Calculated properties

At the r2SCAN level, Sn₂PdHf₆ (space group P6̄2m, no. 189) shows an ε′(633 nm) of -1.1 and an imaginary permittivity ε″ at 633 nm of 21.
According to r2SCAN, Al₆YCa (space group Pmm2, no. 25) has an ε′(633 nm) of -8.0 and an imaginary permittivity ε″ at 633 nm of 33.
At the r2SCAN level, PtY₈P₃Se₄ (space group R3̄m, no. 166) shows an ε′(633 nm) of 3.9 and an imaginary permittivity ε″ at 633 nm of 3.3.
According to r2SCAN, TaIrZn (space group Cmcm) has an ε′(633 nm) of 6.5 and an imaginary permittivity ε″ at 633 nm of 20.
At the r2SCAN level, ScRh6P4 (space group P-6) shows an ε′(633 nm) of 9.6 and an imaginary permittivity ε″ at 633 nm of 20.
According to r2SCAN, AlInAu₄ (space group C2/m, no. 12) has an ε′(633 nm) of -15 and an imaginary permittivity ε″ at 633 nm of 13.
At the r2SCAN level, CuPd₆Mn (space group Fm3̄m, no. 225) shows an ε′(633 nm) of -9.9 and an imaginary permittivity ε″ at 633 nm of 20.
At the r2SCAN+rVV10 level, Co₂SbTe₂ (space group P6₃/mmc, no. 194) shows an ε′(633 nm) of -0.31 and an imaginary permittivity ε″ at 633 nm of 14.
At the r2SCAN+rVV10 level, La6PSe2S3 (space group C2/m) shows an ε′(633 nm) of -0.55 and an imaginary permittivity ε″ at 633 nm of 1.8.
At the r2SCAN level, Al₄CoSc (space group Cmcm, no. 63) shows an ε′(633 nm) of 1.5 and an imaginary permittivity ε″ at 633 nm of 25.
At the r2SCAN level, TbGa6 (space group P4/nbm) shows an ε′(633 nm) of -0.45 and an imaginary permittivity ε″ at 633 nm of 37.
At the r2SCAN level, Cu2InSnS4 (space group I-42m) shows an ε′(633 nm) of 4.3 and an imaginary permittivity ε″ at 633 nm of 3.5.
According to r2SCAN, Bi₂AuPt₇Sb₂ (space group I4/mmm, no. 139) has an ε′(633 nm) of -13 and an imaginary permittivity ε″ at 633 nm of 18.
According to r2SCAN, Rh₄Mn₃Hf (space group Im3̄m, no. 229) has an ε′(633 nm) of -0.36 and an imaginary permittivity ε″ at 633 nm of 17.
According to r2SCAN, SnPd₄Ca₂Sb₃ (space group P4̄m2, no. 115) has an ε′(633 nm) of -6.8 and an imaginary permittivity ε″ at 633 nm of 7.8.
At the r2SCAN level, RhZr₆Sb₂ (space group P6̄2m, no. 189) shows an ε′(633 nm) of 1.5 and an imaginary permittivity ε″ at 633 nm of 21.